DFT results

| Crystal | Space group | System | Method | Result | experiment |
|---|---|---|---|---|---|
| ordered Si$_{1.5}$Ge$_{0.5}$C | I$\bar{4}$m2, No. 119 | - | GGA-PBE | a-axis lattice constant 3.282 Å; c-axis lattice parameter 14.91 Å; ρ 3.741 g cm⁻³; mean nearest-neighbor separation 2.002 Å; separation of the closest pair of atoms 1.934 Å | - |
| BaMg$_{2}$N$_{2}$ | - | slab cut parallel to the (110) plane, ≈11-Å-thick layer, indices in the ordered crystal's lattice basis | GGA-PBE | a-axis lattice constant 5.687 Å; cell parameter along the b axis 6.314 Å; mean nearest-neighbor separation 2.180 Å; thickness between the outermost atoms 9.414 Å | - |
| romarchite (SnO) | - | at a (001) biaxial strain of -0.75% | PBE+D3(BJ) | a-axis lattice constant 3.808 Å; c-axis lattice parameter 4.783 Å | unstrained SnO (B10 type, P4/nmm): a = 3.81, c = 4.82 Å |
| ordered WS$_{1.75}$Te$_{0.25}$ | Cm, No. 8 | - | PBE+D3(BJ) | a-axis lattice constant 11.05 Å; cell parameter along the b axis 6.383 Å; c-axis lattice parameter 6.533 Å; ρ 8.152 g cm⁻³; mean nearest-neighbor separation 2.433 Å; interaxial angle β in the conventional cell 106.1 degrees | - |
| Fe$_{2}$Ni$_{3}$ | R$\bar{3}$m, No. 166 | - | GGA-PBE | a-axis lattice constant 2.511 Å; c-axis lattice parameter 30.99 Å | - |
| ordered GeSe$_{0.5}$Te$_{0.5}$ | Cm, No. 8 | point defect $\mathrm{Bi_{Te}}$, 11.1% bismuth, -1% biaxial epitaxial strain on (010), i.e. {11-20} referred to the hexagonal parent cell | GGA-PBEsol | a-axis lattice constant 7.115 Å; cell parameter along the b axis 4.057 Å; c-axis lattice parameter 6.908 Å; mean dopant–neighbour distance over the 6 closest atoms 2.937 Å; atomic volume change ΔΩ/Ω$_{0}$ 0.014 % | - |
| BiSbSe$_{2}$Te | R3m, No. 160 | point defect $\mathrm{I_{Te}}$, 1 of 7 replaced | r2SCAN+D3(BJ) | a-axis lattice constant 4.220 Å; c-axis lattice parameter 29.52 Å; mean dopant–neighbour distance over the 3 closest atoms 3.207 Å; atomic volume change ΔΩ/Ω$_{0}$ 1.586 % | - |
| Al$_{8}$N$_{5}$P$_{3}$ | P3m1, No. 156 | - | GGA-PBE | a-axis lattice constant 3.395 Å; c-axis lattice parameter 22.28 Å | - |